BaNb4O6 (P4/mmm) by DFT-LDA -> average DOS within approximately ±0.4 eV of the Fermi level 0.275 states/eV per atom